Calculated properties

## Sr2LaMn2O7 (I4mm), no spin
rSCAN results
DOS near EF (about ±0.4 eV): 0.807 states/eV per atom

## SnVF5 (Immm, orthorhombic), no spin
GAM results
DOS near EF (about ±0.4 eV): 0.962 states/eV per atom

## Ba3Au2Zn2P4 (P-3m1), -3% biaxial strain in the (0001) plane
GGA-PBEsol results
DOS near EF (about ±0.4 eV): 0.234 states/eV per atom
average in-plane stress (tensile positive): -3.735 GPa

## RuCo2Ni2Si10 (R3m), at 12 GPa
MS-B86bl results
DOS near EF (about ±0.4 eV): 0.243 states/eV per atom

## NbWTa2Te8 (Pmm2, orthorhombic)
rev-vdW-DF2 results
DOS near EF (about ±0.4 eV): 0.649 states/eV per atom

## AgAuCu3In (P-3m1), P-3m1 order with 100% unlike pairs
GGA-PBEsol results
DOS near EF (about ±0.4 eV): 0.298 states/eV per atom
frequency of the highest optical mode at Γ in the computed cell: 189.7 1/cm
energy difference ΔE with respect to the P3m1 ordered configuration: 4.324 meV atom⁻¹

## CaMgAg3AuIn2 (R3m, rhombohedral), R3m order with 17% unlike pairs
rMS-RPBEl results
DOS near EF (about ±0.4 eV): 0.309 states/eV per atom

## PuAl3 (Pm-3m, cubic), +1.5% biaxial strain in the (001) plane
HSE06 hybrid DFT results
remark: doubtful: the cells may be in different spin or electronic states, so their differences needn't come from the stated change
DOS near EF (about ±0.4 eV): 0.541 states/eV per atom

## TiIrSi (Pnma, orthorhombic)
TASK results
DOS near EF (about ±0.4 eV): 0.580 states/eV per atom

## NbSn4S8Se2 (P3m1, trigonal), +3% shear strain between [11-20] and [0001]
BEEF-vdW results
DOS near EF (about ±0.4 eV): 0.168 states/eV per atom

## Hf2NbFe4Ge4 (Immm, orthorhombic)
GGA-PBEsol results
DOS near EF (about ±0.4 eV): 0.895 states/eV per atom
DOS spin polarization near EF: -27.08 %
maximum atom-resolved spin moment: 1.173 Bohr magnetons

## CoCu2Sb8 (P-1, triclinic)
r2SCAN meta-GGA results
DOS near EF (about ±0.4 eV): 0.382 states/eV per atom

## W2IrRh3Al2 (Amm2, orthorhombic)
GGA-PBEsol results
DOS near EF (about ±0.4 eV): 0.355 states/eV per atom
energy difference ΔE with respect to the I4mm ordered configuration: 1.520 meV atom⁻¹

## TaWS2Te2 (P3m1, trigonal), -1.2% biaxial strain in the (0001) plane
rev-vdW-DF2 results
remark: doubtful: the average over energy may be far from the value at the Fermi level itself, and can even change the other way
DOS near EF (about ±0.4 eV): 0.524 states/eV per atom

## TiCo6Al5 (Cmmm, orthorhombic)
HSE06 hybrid DFT results
DOS near EF (about ±0.4 eV): 0.391 states/eV per atom

## CoPt3 (C2/m, monoclinic), spins up-up-down-down
SOGGA11 results
DOS near EF (about ±0.4 eV): 1.547 states/eV per atom
maximum atom-resolved spin moment: 1.809 Bohr magnetons
energy referenced to the solution from a parallel initial spin alignment: 188.1 meV per Co atom
lab value: CoPt3 (Cu3Au type, Pm-3m): ordered moment 1.64 μB (for Co, atomically ordered)

## ZrIrSi (Pnma, orthorhombic)
HISS results
DOS near EF (about ±0.4 eV): 0.412 states/eV per atom

## TaNb2Ni2Al7 (Cm, monoclinic), +3% uniaxial strain along [010], other dimensions held
optB86b-vdW results
DOS near EF (about ±0.4 eV): 0.642 states/eV per atom

## Ru2Cu3PtAl6 (P4/mmm, tetragonal)
BLYP results
DOS near EF (about ±0.4 eV): 0.282 states/eV per atom

## TiV2NbO8 (P2/m, monoclinic), at 2.5 GPa
GGA-PBEsol results
DOS near EF (about ±0.4 eV): 0.503 states/eV per atom
DOS spin polarization near EF: 83.34 %
maximum atom-resolved spin moment: 1.220 Bohr magnetons

## Ni8Li3ZnGe4 (I4/mmm, tetragonal)
GGA-PBEsol results
DOS near EF (about ±0.4 eV): 0.504 states/eV per atom
elastic tensor component C11: 142.8 GPa
elastic tensor component C12: 146.4 GPa
elastic tensor component C13: 90.60 GPa
elastic tensor component C33: 130.1 GPa
elastic tensor component C44: 76.77 GPa

## YTiAu6 (P1, triclinic)
SG4 results
DOS near EF (about ±0.4 eV): 0.504 states/eV per atom

## Sc8Te3Se (Amm2)
HISS results
DOS near EF (about ±0.4 eV): 0.638 states/eV per atom

## TiMo3Se2Te6 (P3m1, trigonal), -1% biaxial strain in the (0001) plane
DFT-LDA results
DOS near EF (about ±0.4 eV): 0.334 states/eV per atom

## Pd2SnSb (Amm2, orthorhombic)
DFT-LDA results
remark: doubtful
DOS near EF (about ±0.4 eV): 0.357 states/eV per atom

## CrAl3 (I4/mmm)
HSE06 hybrid DFT results
DOS near EF (about ±0.4 eV): 0.235 states/eV per atom
maximum atom-resolved spin moment: 3.442 Bohr magnetons

## Mg2Ge2P3As (Amm2, orthorhombic), P1 order with 50% unlike pairs
SOGGA results
DOS near EF (about ±0.4 eV): 0.215 states/eV per atom

## Pd2AuTe6 (P-31m, trigonal), P-31m order with 33% unlike pairs
HISS results
DOS near EF (about ±0.4 eV): 0.431 states/eV per atom

## Sc6Bi2SbSe3 (C2/m, monoclinic)
HSE06 hybrid DFT results
DOS near EF (about ±0.4 eV): 0.399 states/eV per atom

## Mg2Hf2SbAs (Cmcm), -0.5% biaxial strain in the (001) plane
r2SCAN-L results
DOS near EF (about ±0.4 eV): 0.427 states/eV per atom

## Ti2Pt3S4Se6 (P3m1), at 2 GPa
HSE06+D3(BJ) results
DOS near EF (about ±0.4 eV): 0.175 states/eV per atom

## TaCo3 (R-3m, rhombohedral)
GGA-PBEsol results
DOS near EF (about ±0.4 eV): 1.121 states/eV per atom